Simulation summary

When Zr4BN2 (Cmcm) is calculated with r2SCAN, the quadrupole coupling size (N) is 0.390 MHz and the highest NQR line (N) is 0.320 MHz.

When BaCu2Al9 (I41/amd) is calculated with r2SCAN, the quadrupole coupling size (Cu) is 1.81 MHz and the highest NQR line (Cu) is 0.910 MHz.